Calculated properties

[r²SCAN+U] NiNa3O3 [P-1, #2]: average spin moment per Ni atom including induced moments = 3 Bohr magnetons
[DFT-r2SCAN] OsTmB4 [Pbam, #55]: absorption cross section per particle volume (C_abs/V) for a small sphere immersed in water, 400 to 700 nm = 11 μm²/μm³, absorption cross section per particle volume (C_abs/V) for a small sphere immersed in water, 700 to 1350 nm = 6.8 μm²/μm³
[r²SCAN + SOC] ScCuCs2Cl6 [Fm-3m, #225]: spin-splitting energy ΔE (VB) = 0.00 meV, coefficient α of the SOC-induced valence-band spin splitting = 0.00 eV Å, spin-orbit split-off energy of the conduction band = 0.023 eV, spin-orbit-induced spin splitting in the conduction band = 0.00 meV, coefficient α of the linear-in-k spin splitting in the conduction band = 0.00 eV Å
[r²SCAN+rVV10] C18H14FNO2 [P-1, #2]: electron m* at 8° relative to the a axis = 4.0 m_e, effective mass of electrons at an angle of 24° to [011] = 12 m_e
[r²SCAN+rVV10 shifted to the HSE06 gap] C14H11ClN2O4S [P21, #4]: index of refraction along b at a wavelength of 589 nm = 1.73, 589 nm refractive index for polarization 24° off the c-axis = 1.81, n(589 nm) at 38° from the a axis = 1.97
[r²SCAN+rVV10] UBi [Pm-3m]: bare Drude plasma energy = 2.01 eV, lowest bulk plasmon energy = 14.54 eV, solar absorptance α_s (opaque) = 50 %, visible transmittance T_vis at a film thickness of 10 nm = 21 %, avg. Im ε_inter for λ from 800 to 2500 nm = 26
[DFT-r2SCAN] Li2AuIn [F-43m]: ΔE_f = -0.5 eV/atom
[DFT-r2SCAN] PdYP [Pnma, #62]: Y-site V_zz = 1.95 ×10²¹ V/m², quadrupole asymmetry parameter for yttrium = 0.39, P-site V_zz = 5.06 ×10²¹ V/m², quadrupole asymmetry parameter for phosphorus = 0.39
[r²SCAN+U+rVV10] NiC4O4·6H2O [P21/c, #14]: n-type DOS effective mass = 3.3 m_e, electron effective density of states (Nc) at 300 K = 1.5e+20 cm⁻³, separation between the lowest conduction band and the next one of the same spin = 0.08 eV, E_CBM(opposite spin) − E_CBM = 0.01 eV, hole mass = 3.1 m_e, valence band DOS mass = 4.7 m_e
[DFT-r2SCAN] Al5Rh2Hf [I4/mmm, #139]: reflectivity (450 nm) = 53 %, reflectivity (550 nm) = 49 %, reflectivity (633 nm) = 52 %, reflectivity (650 nm) = 52 %
[r²SCAN+rVV10 shifted to the HSE06 gap] C9H5N3S [P-1]: E_onset (direct absorption, α = 1/μm) = 3.38 eV, calculated onset–gap separation (E_onset − E_gap) = 0.15 eV, E_onset (direct absorption, α = 10/μm) = 3.47 eV, absorption coefficient at 589 nm from direct transitions = 0.00 per μm, maximum theoretical PV efficiency for a 0.5-micrometer-thick absorber (direct absorption only) = 1.8 %
[DFT-HSE06] MgSr2H6 [P-3m1, #164]: calculated energy band gap = 3.7 eV